r²SCAN run on KHoS2 in R-3m (remark: not the ground state) finished: maximum atom-resolved spin moment = 3.962 μ_B
r²SCAN run on ScInS3, neutral Sc vacancy in a sheet, 20-atom cell (remark: doubtful: the cell, or its vacuum, may be too small for this result) finished: maximum atom-resolved spin moment = 0.375 μ_B
optPBE-vdW run on PuOBr in P4/nmm, (100) surface, 8.1 Å film finished: maximum atom-resolved spin moment = 5.017 μ_B
GGA-PBEsol run on monoclinic YSeO3F in P21/c, phosphorus substitutional on oxygen (P_{O}) (3-fold site), sublattice concentration 1/12 (remark: doubtful: the result may have an error that comes from the set-up or the analysis) finished: maximum atom-resolved spin moment = 0.396 μ_B
r²SCAN run on PtFeO2, (11-20) film, about 8 Å thick (on the ordered crystal's own axes), with Ni for the outermost Fe finished: maximum atom-resolved spin moment = 3.790 μ_B
r²SCAN run on SiO2 in P6322, Nb substituting for Si, 1 in 12 (remark: doubtful) finished: maximum atom-resolved spin moment = 0.541 μ_B
HISS run on KIrF6, (11-20) film, about 8 Å thick (on the ordered crystal's own axes) finished: maximum atom-resolved spin moment = 1.192 μ_B
r2SCAN+rVV10 run on tetragonal FeF3 in I41/amd finished: maximum atom-resolved spin moment = 4.151 μ_B; vs expt.: FeF3 (pyrochlore, Fd-3m): ordered moment = 3.32 μB (for Fe, neutron diffraction)
HSE run on K2CuO2, (110)-oriented slab, roughly 11 angstroms thick, using the ordered phase's crystallographic axes, outermost copper atoms replaced by mercury finished: maximum atom-resolved spin moment = 0.489 μ_B
TPSS run on MnGeO3 in Cmcm (remark: not the ground state) finished: maximum atom-resolved spin moment = 4.447 μ_B; vs expt.: MnGeO3 (orthopyroxene (enstatite type), Pbca): ordered moment = 4.27 μB (for Mn, 4.2 K, first Mn sublattice, neutron diffraction)
r²SCAN run on monoclinic CaV3O8 in C2/m, (110) slab, d_slab = 14.0 Å finished: maximum atom-resolved spin moment = 0.814 μ_B
r2SCAN0 run on tetradymite-type Bi2Te2Se, rhenium substitutional on bismuth (Re_{Bi}), sublattice concentration 1/14 (remark: doubtful: the run may have ended in a false, metastable or unconverged electronic or spin state) finished: maximum atom-resolved spin moment = 2.526 μ_B
r²SCAN run on rhombohedral Sr4IrO6 in R-3c finished: maximum atom-resolved spin moment = 0.517 μ_B
HSE12s run on FeTeO3F in P21/c, (001) surface, 6.2 Å film (remark: not the ground state) finished: maximum atom-resolved spin moment = 4.111 μ_B
r2SCAN+rVV10 run on pseudobrookite-type FeTi2O5 finished: maximum atom-resolved spin moment = 3.547 μ_B
r2SCAN+D3(BJ)-ATM run on tetragonal Cs2VF4 in I4/mmm, (001) slab, d_slab = 21.9 Å (remark: not the ground state) finished: maximum atom-resolved spin moment = 2.417 μ_B